Relaxed structures from a DFT study of these cases:
- an As dangling bond (backed by three Ga) with added OH near the interface of HfO2 on GaAs(110)
- an As dangling bond (backed by three Ga) near the interface of HfO2 on GaAs(110)

They can include metastable forms and reference structures, such as a clean host or a free molecule. Learned potentials proposed many of the starting structures, and made any amorphous part.

A periodic cell (As48Ga48H4Hf39O79), relaxed in r2SCAN:
218
Lattice="11.3358 0 0 0 12.0234 0 -0.0142 0.5917 27.5038" pbc="T T T"
As 7.068 0.08 0.023
Ga 8.208 2.248 0.089
As 1.256 0.106 0.339
As 6.902 4.336 0.296
Ga 2.846 2.019 0.45
As 1.372 4.024 0.465
Ga 8.675 10.291 0.496
Ga 8.487 6.149 0.598
As 7.309 8.255 0.559
Ga 2.641 10.135 0.593
As 1.273 8.064 0.749
Ga 2.642 6.034 0.801
Ga 5.845 0.151 2.201
As 9.808 2.16 2.202
Ga 0.001 0.212 2.405
As 4.308 2.102 2.437
Ga 11.308 4.06 2.433
Ga 5.668 4.157 2.407
Ga 5.739 8.214 2.415
As 4.313 10.212 2.382
As 4.333 6.199 2.513
As 9.936 6.122 2.574
As 9.957 10.21 2.598
Ga 11.252 8.158 2.708
Ga 8.515 2.145 4.305
As 1.423 0.189 4.441
As 7.074 0.162 4.363
Ga 2.906 2.144 4.436
As 7.068 4.134 4.434
As 1.45 4.156 4.411
Ga 2.876 10.22 4.402
Ga 8.462 6.133 4.502
Ga 2.861 6.175 4.477
As 7.106 8.183 4.491
Ga 8.491 10.202 4.524
As 1.464 8.2 4.575
As 9.918 2.179 6.348
Ga 5.679 0.169 6.377
Ga 0.019 4.169 6.395
Ga 5.673 4.161 6.449
As 4.24 10.209 6.445
Ga 0.02 0.185 6.463
As 4.251 2.169 6.479
As 4.267 6.184 6.489
As 9.925 6.179 6.474
Ga 0.009 8.185 6.537
Ga 5.661 8.202 6.462
As 9.94 10.202 6.513
Ga 8.504 2.182 8.361
As 1.439 4.195 8.388
As 7.091 12.196 8.38
As 1.396 0.187 8.509
Ga 2.833 2.169 8.481
As 7.073 4.185 8.457
Ga 2.853 6.191 8.495
Ga 8.492 6.191 8.463
As 1.429 8.192 8.529
As 7.08 8.212 8.471
Ga 2.823 10.214 8.46
Ga 8.528 10.196 8.515
As 9.95 2.214 10.343
Ga 0.041 4.206 10.373
Ga 5.658 12.201 10.365
As 4.22 2.169 10.493
Ga 5.616 4.184 10.451
As 4.245 6.221 10.515
As 9.907 6.186 10.456
Ga 0.028 8.155 10.546
Ga 5.63 8.245 10.457
As 4.181 10.23 10.485
As 9.97 10.178 10.524
Ga 0.007 12.218 10.563
As 7.245 12.202 12.235
Ga 8.474 2.29 12.267
As 1.5 4.188 12.327
As 7.004 4.211 12.449
Ga 8.363 6.227 12.368
As 7.003 8.248 12.46
Ga 8.552 10.141 12.524
Ga 2.711 10.22 12.511
Ga 2.891 2.15 12.6
Ga 2.948 6.16 12.64
As 1.426 8.132 12.578
As 1.345 12.25 12.657
Ga 5.641 12.124 13.971
As 9.999 2.354 14.2
Ga 11.304 4.513 14.152
As 9.648 6.254 14.409
Ga 11.152 8.208 14.442
As 4.128 10.244 14.422
Ga 5.657 4.182 14.544
Ga 5.611 8.258 14.512
As 4.306 2.091 14.587
As 4.253 6.209 14.729
As 9.764 10.205 14.688
Ga 11.094 12.238 14.655
H 8.948 2.433 15.285
O 1.151 5.092 15.405
O 6.442 11.681 15.623
H 6.576 8.471 15.717
O 6.986 4.145 15.954
O 0.387 8.038 16.32
O 0.069 0.721 16.514
Hf 8.304 5.64 16.745
Hf 4.357 11.915 16.669
Hf 1.567 6.266 16.832
O 8.649 7.896 17.209
O 9.05 3.838 17.287
Hf 10.229 9.062 17.379
Hf 7.24 11.646 17.409
O 3.067 1.192 17.487
O 5.83 1.218 17.485
O 6.497 6.305 17.457
O 2.709 10.75 17.515
O 8.502 1.342 17.647
Hf 6.906 2.885 17.624
Hf 10.371 2.352 17.669
O 2.889 4.921 17.689
O 3.216 7.487 17.67
O 5.355 10.534 17.823
O 8.974 10.666 17.807
O 5.084 3.813 17.9
O 0.237 5.529 18.038
Hf 4.62 5.953 18.094
Hf 1.273 12.2 18.08
O 1.067 2.469 18.201
Hf 3.195 3.027 18.394
Hf 3.67 9.293 18.543
O 8.738 5.964 18.721
O 0.015 10.444 18.741
Hf 7.406 7.567 18.952
O 10.787 0.933 19.132
O 10.638 7.951 19.074
O 5.269 7.803 19.266
O 7.274 11.787 19.493
O 10.402 3.434 19.649
Hf 10.563 5.945 19.637
Hf 9.347 11.651 19.64
O 7.145 3.225 19.656
O 2.134 9.08 19.911
O 7.704 9.267 19.888
O 1.917 0.698 19.992
O 4.322 2.174 20.049
O 2.231 3.772 20.046
O 4.843 5.274 20.047
O 4.196 10.346 20.265
Hf 0.712 2.426 20.453
Hf 0.144 9.16 20.456
Hf 6.273 10.47 20.652
O 7.219 6.69 20.761
Hf 8.769 3.346 20.921
O 8.937 1.232 20.985
Hf 5.507 3.487 20.974
O 0.689 6.387 21.034
O 9.439 5.234 21.192
O 10.112 10.615 21.177
Hf 3.471 0.609 21.258
Hf 5.279 6.875 21.345
O 3.298 7.09 21.497
Hf 2.289 5.179 21.564
O 5.411 12.132 21.568
O 10.1 8.062 21.705
Hf 3.138 9.184 21.82
O 5.33 8.864 21.975
O 0.163 1.292 22.098
O 0.892 3.709 22.121
O 7.219 4.286 22.11
O 4.095 4.266 22.279
O 1.157 8.921 22.285
O 7.493 10.856 22.313
Hf 8.207 6.163 22.538
O 2.873 1.888 22.597
O 3.007 11.105 22.57
O 5.912 2.317 22.72
Hf 9.679 0.88 22.885
O 9.312 2.976 22.863
Hf 9.145 9.572 22.863
O 7.782 8.082 23.017
Hf 0.211 7.242 23.073
O 5.877 6.484 23.224
O 1.79 5.884 23.393
Hf 6.225 12.285 23.372
O 10.013 6.009 23.599
Hf 0.949 2.426 23.761
O 10.092 11.159 23.843
Hf 4.217 3.039 23.99
Hf 7.582 3.155 24.015
Hf 6.11 8.757 24.02
O 3.461 8.906 23.983
O 7.897 1.108 24.056
O 10.293 8.545 24.195
O 5.416 10.66 24.249
O 4.566 0.974 24.499
O 7.828 5.289 24.474
O 10.708 1.474 24.635
Hf 3.413 11.362 24.566
O 1.71 12.456 24.693
O 4.004 5.053 24.817
O 7.862 9.68 24.768
O 2.422 3.22 24.872
O 0.189 4.225 24.93
O 5.92 3.542 25.034
Hf 5.82 5.716 25.172
O 0.889 7.26 25.209
Hf 2.036 5.269 25.299
H 7.806 10.474 25.308
Hf 9.809 5.078 25.367
O 0.931 9.872 25.39
Hf 11.31 11.697 25.423
O 5.802 7.647 25.603
Hf 2.543 8.55 25.677
O 8.815 3.349 25.805
Hf 10.702 8.588 26.094
O 3.394 10.326 26.359
O 3.141 6.788 26.451
O 9.748 6.751 26.585
O 10.03 10.456 26.669
H 3.902 2.575 26.819

A periodic cell (As48Ga48H4Hf39O79), relaxed in r2SCAN:
218
Lattice="11.3358 0 0 0 12.0234 0 -0.0142 0.5917 27.5038" pbc="T T T"
As 7.094 0.12 0.017
Ga 8.224 2.285 0.127
As 1.273 0.12 0.303
As 6.914 4.399 0.284
Ga 2.851 2.061 0.447
As 1.312 4.028 0.454
Ga 8.532 6.181 0.628
Ga 2.672 10.157 0.57
Ga 8.81 10.459 0.559
As 1.299 8.088 0.729
As 7.463 8.411 0.692
Ga 2.604 6.018 0.822
Ga 5.875 0.204 2.209
As 9.833 2.194 2.219
Ga 0.078 0.277 2.426
As 4.324 2.136 2.424
Ga 5.679 4.195 2.417
As 4.327 10.263 2.363
Ga 11.319 4.099 2.487
As 4.333 6.225 2.494
Ga 5.715 8.262 2.471
As 9.964 6.162 2.58
As 10.043 10.296 2.626
Ga 11.285 8.214 2.719
Ga 8.531 2.17 4.322
As 1.477 0.241 4.449
As 7.096 0.183 4.367
As 1.491 4.174 4.424
As 7.097 4.163 4.428
Ga 2.897 10.256 4.407
Ga 2.956 2.187 4.461
Ga 2.887 6.206 4.496
Ga 8.489 6.17 4.521
As 7.125 8.214 4.479
Ga 8.521 10.242 4.528
As 1.498 8.224 4.571
Ga 5.709 0.188 6.389
As 9.948 2.198 6.352
Ga 0.05 4.191 6.41
As 4.275 10.223 6.438
Ga 0.043 0.207 6.463
As 4.301 2.187 6.493
Ga 5.708 4.187 6.459
As 4.305 6.199 6.495
As 9.956 6.196 6.477
Ga 0.038 8.208 6.543
Ga 5.697 8.222 6.473
As 9.968 10.216 6.507
Ga 8.535 2.196 8.368
As 1.476 4.202 8.396
As 7.135 12.198 8.381
As 1.428 0.194 8.5
Ga 2.863 2.18 8.484
As 7.113 4.194 8.463
Ga 2.888 6.205 8.507
Ga 8.529 6.202 8.474
As 1.465 8.196 8.526
As 7.114 8.217 8.475
Ga 2.854 10.225 8.455
Ga 8.563 10.202 8.517
As 9.992 2.215 10.348
Ga 0.078 4.211 10.38
Ga 5.691 12.203 10.355
As 4.256 2.167 10.496
Ga 5.647 4.189 10.452
As 4.278 6.219 10.534
As 9.947 6.186 10.467
Ga 0.069 8.154 10.545
Ga 5.664 8.246 10.461
As 4.217 10.229 10.478
As 10.011 10.172 10.525
Ga 0.037 12.219 10.553
As 7.287 12.195 12.225
Ga 8.508 2.287 12.264
As 1.534 4.181 12.344
As 7.043 4.202 12.449
Ga 8.397 6.224 12.372
As 7.037 8.24 12.466
Ga 8.58 10.133 12.51
Ga 2.751 10.218 12.503
Ga 2.92 2.141 12.594
As 1.468 8.123 12.584
As 1.378 12.24 12.649
Ga 2.984 6.154 12.665
Ga 5.677 12.115 13.946
As 10.027 2.342 14.215
Ga -0.004 4.502 14.161
As 9.678 6.244 14.424
Ga 11.184 8.2 14.429
As 4.164 10.237 14.421
Ga 5.699 4.17 14.532
Ga 5.66 8.256 14.521
As 4.346 2.076 14.58
Ga 11.13 12.228 14.634
As 9.799 10.195 14.691
As 4.309 6.193 14.766
H 8.974 2.397 15.302
O 1.171 5.063 15.435
O 6.493 11.695 15.604
H 6.611 8.487 15.736
O 7.025 4.136 15.962
O 0.404 8.027 16.33
O 0.076 0.724 16.522
Hf 4.365 11.94 16.627
Hf 8.327 5.626 16.745
Hf 1.56 6.264 16.84
O 8.659 7.896 17.224
O 9.064 3.83 17.316
Hf 10.235 9.07 17.342
O 6.526 6.311 17.438
Hf 7.23 11.623 17.394
O 3.075 1.201 17.474
O 5.848 1.205 17.481
O 2.727 10.761 17.491
Hf 10.384 2.34 17.649
Hf 6.919 2.877 17.625
O 3.234 7.499 17.64
O 8.525 1.321 17.695
O 2.882 4.931 17.727
O 5.368 10.522 17.782
O 8.973 10.663 17.819
O 5.087 3.794 17.852
Hf 4.635 5.952 18.02
O 0.22 5.54 18.05
Hf 1.291 12.2 18.065
O 1.075 2.478 18.209
Hf 3.203 3.032 18.39
Hf 3.699 9.304 18.488
O 0.051 10.433 18.693
O 8.708 5.956 18.759
Hf 7.417 7.576 18.943
O 10.806 0.947 19.14
O 10.623 7.944 19.067
O 5.276 7.766 19.25
O 7.251 11.794 19.502
Hf 9.328 11.696 19.608
O 7.152 3.229 19.663
O 10.413 3.472 19.683
Hf 10.541 5.934 19.652
O 2.142 9.079 19.869
O 7.697 9.281 19.895
O 1.926 0.683 19.989
O 4.337 2.152 20.04
O 4.922 5.235 19.988
O 2.246 3.756 20.062
O 4.211 10.349 20.231
Hf 0.713 2.417 20.444
Hf 0.154 9.16 20.386
Hf 6.28 10.48 20.66
O 7.246 6.83 20.844
Hf 8.772 3.393 20.937
O 8.924 1.252 20.979
Hf 5.524 3.456 20.974
O 0.662 6.391 21.051
O 10.12 10.608 21.106
Hf 3.483 0.595 21.244
O 9.404 5.284 21.241
Hf 5.254 6.793 21.28
O 3.283 7.067 21.456
Hf 2.254 5.167 21.57
O 5.418 12.113 21.606
O 10.028 8.039 21.703
Hf 3.116 9.165 21.754
O 5.293 8.821 21.916
O 0.153 1.279 22.09
O 0.875 3.7 22.121
O 7.214 4.331 22.128
O 4.103 4.286 22.25
O 1.127 8.92 22.24
O 7.522 10.847 22.359
O 2.883 1.879 22.579
Hf 8.176 6.257 22.59
O 3.023 11.071 22.554
O 5.918 2.313 22.714
Hf 9.185 9.573 22.763
Hf 9.657 0.883 22.869
O 9.317 2.983 22.863
Hf 0.194 7.251 23.08
O 5.88 6.498 23.198
O 1.769 5.888 23.395
O 7.735 8.258 23.379
Hf 6.236 12.28 23.405
O 9.987 6.052 23.631
Hf 0.924 2.415 23.753
O 10.033 11.137 23.812
Hf 5.808 8.659 23.936
O 3.492 8.838 23.928
Hf 4.201 3.026 23.965
Hf 7.6 3.17 24.02
O 7.901 1.128 24.053
O 10.247 8.602 24.202
O 5.463 10.608 24.236
O 4.567 0.951 24.495
O 7.808 5.315 24.491
O 10.695 1.446 24.622
Hf 3.394 11.362 24.551
O 1.709 12.451 24.657
O 2.405 3.198 24.849
O 3.985 5.018 24.792
O 0.166 4.217 24.906
O 5.909 3.517 25.02
Hf 5.797 5.642 25.185
O 0.874 7.281 25.173
Hf 2.011 5.238 25.303
O 0.971 9.874 25.334
Hf 9.804 5.089 25.39
Hf 11.309 11.675 25.403
O 5.44 7.558 25.545
Hf 2.562 8.516 25.669
O 8.81 3.365 25.793
Hf 10.741 8.59 26.102
O 3.419 10.298 26.312
O 3.053 6.733 26.445
H 6.031 8.674 26.454
O 9.754 6.787 26.574
O 6.67 9.408 26.615
O 10.047 10.456 26.636
H 3.895 2.662 26.799

A periodic cell (As48Ga48H4Hf39O79, charge -2), relaxed in r2SCAN:
218
Lattice="11.3358 0 0 0 12.0234 0 -0.0142 0.5917 27.5038" pbc="T T T"
As 7.081 0.092 0.055
Ga 8.177 2.279 0.137
As 1.26 0.125 0.346
As 6.913 4.407 0.297
As 7.114 8.327 0.315
Ga 2.839 2.059 0.472
As 1.345 4.051 0.476
Ga 8.423 6.319 0.634
Ga 2.657 10.161 0.611
Ga 8.617 10.22 0.585
Ga 2.644 6.045 0.831
As 1.28 8.084 0.759
Ga 5.833 0.178 2.211
As 9.817 2.188 2.223
Ga 0.011 0.237 2.428
As 4.315 2.132 2.444
Ga 5.66 4.201 2.403
Ga 5.832 8.255 2.369
As 4.331 10.217 2.392
Ga 11.296 4.11 2.472
As 4.353 6.253 2.518
As 9.93 6.155 2.552
As 9.973 10.253 2.601
Ga 11.25 8.195 2.734
Ga 8.513 2.166 4.318
As 1.447 0.216 4.447
As 7.085 0.171 4.371
As 1.472 4.172 4.421
As 7.083 4.162 4.428
Ga 2.89 10.24 4.407
Ga 2.922 2.173 4.455
Ga 2.883 6.2 4.486
Ga 8.481 6.173 4.504
As 7.104 8.204 4.483
Ga 8.505 10.218 4.529
As 1.482 8.213 4.581
Ga 5.698 0.18 6.386
As 9.936 2.189 6.355
Ga 0.039 4.185 6.405
As 4.263 10.214 6.448
Ga 0.033 0.196 6.464
As 4.282 2.177 6.491
Ga 5.695 4.179 6.45
As 4.29 6.192 6.5
As 9.944 6.187 6.477
Ga 0.027 8.2 6.546
Ga 5.69 8.212 6.466
As 9.955 10.208 6.515
Ga 8.525 2.189 8.367
As 1.464 4.195 8.399
As 7.12 12.192 8.389
As 1.418 0.189 8.509
Ga 2.856 2.173 8.485
As 7.099 4.187 8.464
Ga 2.877 6.198 8.505
Ga 8.519 6.196 8.469
As 1.453 8.19 8.536
As 7.102 8.212 8.48
Ga 2.846 10.219 8.461
Ga 8.553 10.196 8.519
As 9.976 2.208 10.353
Ga 0.066 4.204 10.38
Ga 5.684 12.198 10.368
As 4.246 2.162 10.502
Ga 5.64 4.184 10.455
As 4.269 6.215 10.532
As 9.933 6.18 10.469
Ga 5.659 8.241 10.465
As 4.207 10.224 10.488
As 9.997 10.17 10.533
Ga 0.057 8.152 10.553
Ga 0.029 12.215 10.561
As 7.271 12.193 12.247
Ga 8.498 2.284 12.273
As 1.525 4.179 12.342
Ga 8.388 6.221 12.376
As 7.029 4.2 12.458
As 7.028 8.24 12.472
Ga 8.575 10.134 12.524
Ga 2.739 10.213 12.514
Ga 2.913 2.14 12.601
As 1.452 8.12 12.592
Ga 2.976 6.154 12.657
As 1.367 12.238 12.66
Ga 5.659 12.115 13.975
As 10.023 2.341 14.215
Ga 11.326 4.502 14.161
As 9.669 6.242 14.424
Ga 11.173 8.2 14.449
As 4.149 10.232 14.433
Ga 5.677 4.172 14.543
Ga 5.641 8.249 14.523
As 4.325 2.078 14.594
As 9.788 10.194 14.7
Ga 11.121 12.226 14.654
As 4.281 6.196 14.755
H 8.974 2.412 15.302
O 1.168 5.075 15.423
O 6.463 11.68 15.63
H 6.596 8.466 15.737
O 7.002 4.13 15.962
O 0.394 8.028 16.339
O 0.073 0.708 16.527
Hf 8.313 5.628 16.748
Hf 4.356 11.913 16.669
Hf 1.561 6.257 16.849
O 8.652 7.89 17.213
O 9.059 3.83 17.297
Hf 10.228 9.058 17.383
Hf 7.237 11.637 17.419
O 3.066 1.186 17.496
O 5.829 1.21 17.494
O 6.502 6.291 17.454
O 2.706 10.746 17.517
Hf 6.902 2.878 17.633
O 8.5 1.335 17.659
Hf 10.372 2.342 17.677
O 2.879 4.917 17.715
O 3.209 7.48 17.672
O 5.352 10.53 17.822
O 8.971 10.66 17.818
O 5.076 3.802 17.883
O 0.225 5.52 18.047
Hf 4.619 5.945 18.081
Hf 1.271 12.19 18.089
O 1.064 2.464 18.209
Hf 3.19 3.022 18.41
Hf 3.664 9.285 18.546
O 8.734 5.956 18.725
O 0.013 10.436 18.746
Hf 7.399 7.558 18.95
O 10.784 0.924 19.142
O 10.625 7.942 19.082
O 5.263 7.792 19.251
O 7.266 11.784 19.502
O 7.138 3.22 19.661
O 10.397 3.426 19.659
Hf 10.553 5.936 19.651
Hf 9.34 11.648 19.652
O 2.123 9.072 19.908
O 7.689 9.261 19.881
O 1.912 0.695 19.999
O 4.32 2.174 20.049
O 4.851 5.263 20.035
O 2.222 3.764 20.063
O 4.196 10.323 20.263
Hf 0.704 2.42 20.469
Hf 0.132 9.148 20.466
Hf 6.268 10.464 20.659
O 7.215 6.685 20.756
Hf 8.761 3.338 20.936
O 8.927 1.224 20.991
Hf 5.503 3.481 20.994
O 0.679 6.389 21.037
O 9.428 5.228 21.202
O 10.103 10.607 21.182
Hf 3.458 0.617 21.271
Hf 5.27 6.856 21.34
O 3.289 7.08 21.499
Hf 2.265 5.178 21.582
O 5.392 12.119 21.571
O 10.089 8.06 21.718
Hf 3.124 9.178 21.826
O 5.317 8.849 21.975
O 0.146 1.289 22.108
O 0.86 3.711 22.127
O 7.218 4.264 22.119
O 4.079 4.267 22.276
O 1.143 8.912 22.281
O 7.481 10.857 22.309
O 2.844 1.902 22.588
Hf 8.184 6.158 22.551
O 2.972 11.108 22.55
O 5.879 2.305 22.716
Hf 9.662 0.869 22.899
O 9.305 2.966 22.871
Hf 9.136 9.566 22.884
O 7.764 8.079 23.014
Hf 0.193 7.246 23.102
O 5.896 6.426 23.185
O 1.768 5.878 23.404
Hf 6.199 12.287 23.38
O 9.991 6.017 23.616
Hf 0.91 2.434 23.781
O 10.078 11.158 23.854
Hf 4.192 3.035 23.994
Hf 6.084 8.769 24.004
O 3.408 8.931 23.975
O 7.878 1.103 24.057
Hf 7.592 3.151 24.055
O 10.29 8.556 24.212
O 5.376 10.659 24.226
O 4.529 0.967 24.489
O 7.814 5.292 24.488
O 10.677 1.472 24.648
Hf 3.366 11.352 24.563
O 7.833 9.687 24.738
O 1.682 12.471 24.684
O 3.983 5.04 24.82
O 2.393 3.223 24.868
O 0.158 4.237 24.947
O 5.902 3.526 25.023
Hf 5.796 5.702 25.181
O 0.889 7.271 25.211
Hf 2.014 5.272 25.326
Hf 9.782 5.105 25.406
O 0.934 9.891 25.39
H 7.803 10.416 25.366
O 5.643 7.63 25.51
Hf 11.29 11.694 25.456
Hf 2.544 8.552 25.704
O 8.798 3.359 25.813
Hf 10.698 8.603 26.131
O 3.389 10.341 26.356
O 3.117 6.776 26.459
O 9.732 6.792 26.586
O 10.021 10.456 26.677
H 3.878 2.638 26.82

A periodic cell (As48Ga48H4Hf39O79, charge -1, net moment 1 μB), relaxed in r2SCAN:
218
Lattice="11.3358 0 0 0 12.0234 0 -0.0142 0.5917 27.5038" pbc="T T T"
As 7.043 0.1 0.019
Ga 8.2 2.263 0.111
As 1.243 0.124 0.338
As 6.892 4.356 0.299
Ga 2.83 2.051 0.461
As 1.331 4.042 0.455
Ga 8.665 10.337 0.503
Ga 8.487 6.157 0.621
As 7.295 8.275 0.58
Ga 2.626 10.154 0.598
As 1.258 8.077 0.748
Ga 2.62 6.042 0.807
Ga 5.828 0.171 2.215
As 9.801 2.173 2.212
Ga 11.329 0.225 2.415
As 4.297 2.116 2.439
Ga 5.659 4.172 2.42
Ga 5.697 8.225 2.442
As 4.295 10.228 2.384
Ga 11.303 4.08 2.463
As 4.31 6.201 2.515
As 9.935 6.131 2.575
As 9.938 10.226 2.586
Ga 11.243 8.182 2.722
Ga 8.505 2.157 4.319
As 1.417 0.201 4.441
As 7.069 0.167 4.369
As 7.067 4.146 4.439
As 1.453 4.152 4.422
Ga 2.863 10.233 4.415
Ga 2.906 2.154 4.455
Ga 2.851 6.183 4.495
Ga 8.46 6.152 4.512
As 7.09 8.192 4.479
Ga 8.48 10.215 4.528
As 1.459 8.204 4.577
Ga 5.68 0.173 6.39
As 9.918 2.18 6.354
Ga 0.02 4.174 6.409
As 4.244 10.208 6.446
Ga 0.013 0.188 6.468
As 4.26 2.166 6.49
Ga 5.673 4.167 6.46
As 4.269 6.181 6.496
As 9.926 6.18 6.476
Ga 0.009 8.192 6.549
Ga 5.662 8.203 6.47
As 9.936 10.199 6.507
Ga 8.507 2.184 8.37
As 1.447 4.19 8.397
As 7.104 12.187 8.386
As 1.399 0.183 8.507
Ga 2.836 2.167 8.49
As 7.081 4.18 8.464
Ga 2.858 6.193 8.507
Ga 8.5 6.189 8.472
As 1.436 8.186 8.532
As 7.086 8.206 8.472
Ga 2.828 10.215 8.465
Ga 8.534 10.191 8.517
As 9.961 2.206 10.35
Ga 0.05 4.202 10.382
Ga 5.668 12.195 10.368
As 4.23 2.159 10.501
Ga 5.623 4.181 10.459
As 4.254 6.212 10.526
As 9.919 6.178 10.466
Ga 5.64 8.239 10.462
As 4.191 10.222 10.486
As 9.981 10.167 10.526
Ga 0.04 8.15 10.552
Ga 0.012 12.212 10.562
As 7.258 12.192 12.242
Ga 8.482 2.283 12.271
As 1.51 4.178 12.34
Ga 8.373 6.22 12.376
As 7.015 4.2 12.458
As 7.013 8.238 12.463
Ga 8.56 10.131 12.521
Ga 2.725 10.214 12.515
Ga 2.898 2.14 12.604
As 1.439 8.121 12.586
Ga 2.959 6.153 12.651
As 1.353 12.238 12.657
Ga 5.651 12.114 13.973
As 10.007 2.34 14.213
Ga 11.311 4.5 14.161
As 9.659 6.244 14.421
Ga 11.164 8.2 14.444
As 4.139 10.233 14.431
Ga 5.663 4.176 14.546
Ga 5.627 8.248 14.516
As 4.316 2.079 14.593
As 4.262 6.2 14.748
As 9.775 10.194 14.696
Ga 11.108 12.227 14.653
H 8.952 2.41 15.295
O 1.152 5.065 15.427
O 6.455 11.678 15.63
H 6.593 8.457 15.723
O 6.993 4.14 15.964
O 0.395 8.028 16.332
O 0.075 0.714 16.523
Hf 8.31 5.634 16.747
Hf 4.359 11.914 16.666
Hf 1.571 6.259 16.835
O 8.653 7.897 17.217
O 9.057 3.835 17.294
Hf 10.232 9.062 17.377
Hf 7.238 11.64 17.416
O 3.073 1.189 17.496
O 5.835 1.215 17.491
O 6.503 6.302 17.463
O 2.711 10.749 17.518
Hf 6.909 2.882 17.63
O 8.508 1.337 17.663
Hf 10.376 2.347 17.668
O 2.892 4.92 17.703
O 3.219 7.487 17.678
O 5.358 10.533 17.826
O 8.975 10.664 17.816
O 5.088 3.809 17.904
O 0.245 5.531 18.052
Hf 4.623 5.953 18.093
Hf 1.278 12.197 18.085
O 1.071 2.47 18.206
Hf 3.199 3.026 18.401
Hf 3.673 9.293 18.547
O 8.741 5.962 18.727
O 0.018 10.445 18.743
Hf 7.408 7.565 18.955
O 10.793 0.935 19.139
O 10.638 7.952 19.08
O 5.271 7.802 19.268
O 7.274 11.786 19.503
Hf 10.564 5.949 19.644
Hf 9.348 11.657 19.642
O 7.146 3.228 19.663
O 10.404 3.436 19.655
O 2.134 9.083 19.915
O 7.699 9.265 19.895
O 1.92 0.7 19.999
O 4.849 5.275 20.05
O 4.327 2.176 20.055
O 2.236 3.77 20.055
O 4.2 10.342 20.269
Hf 0.714 2.428 20.455
Hf 0.143 9.162 20.459
Hf 6.274 10.47 20.66
O 7.221 6.691 20.767
Hf 8.771 3.35 20.927
O 8.935 1.236 20.988
Hf 5.51 3.49 20.983
O 0.69 6.392 21.041
O 9.44 5.238 21.201
O 10.111 10.618 21.178
Hf 3.471 0.616 21.267
Hf 5.28 6.873 21.351
O 3.298 7.092 21.499
Hf 2.286 5.183 21.57
O 5.408 12.131 21.576
O 10.099 8.067 21.71
Hf 3.138 9.186 21.826
O 5.329 8.864 21.982
O 0.16 1.297 22.1
O 0.885 3.716 22.122
O 7.22 4.288 22.118
O 4.096 4.275 22.285
O 1.156 8.923 22.287
O 7.49 10.859 22.321
Hf 8.205 6.166 22.547
O 2.869 1.898 22.598
O 3.002 11.109 22.57
O 5.907 2.319 22.724
Hf 9.677 0.882 22.888
O 9.311 2.979 22.866
Hf 9.146 9.576 22.869
O 7.781 8.087 23.023
Hf 0.208 7.248 23.083
O 5.879 6.484 23.229
O 1.79 5.889 23.399
Hf 6.22 12.291 23.38
O 10.01 6.017 23.607
Hf 0.94 2.437 23.765
O 10.088 11.165 23.846
Hf 4.215 3.046 23.996
Hf 7.588 3.16 24.029
Hf 6.109 8.762 24.025
O 3.45 8.914 23.989
O 7.895 1.112 24.059
O 10.293 8.554 24.198
O 5.41 10.663 24.251
O 4.559 0.979 24.5
O 7.827 5.295 24.483
O 10.702 1.481 24.636
Hf 3.404 11.364 24.57
O 1.706 12.465 24.692
O 4.003 5.057 24.829
O 7.86 9.683 24.774
O 2.417 3.23 24.867
O 0.183 4.229 24.922
O 5.919 3.545 25.035
Hf 5.819 5.72 25.189
O 0.882 7.266 25.211
Hf 2.032 5.276 25.309
H 7.811 10.474 25.322
Hf 9.808 5.087 25.381
O 0.922 9.884 25.389
Hf 11.308 11.708 25.433
O 5.8 7.654 25.607
Hf 2.531 8.558 25.688
O 8.814 3.358 25.811
Hf 10.69 8.603 26.105
O 3.385 10.337 26.36
O 3.134 6.796 26.452
O 9.733 6.772 26.583
O 10.016 10.47 26.667
H 3.879 2.611 26.822
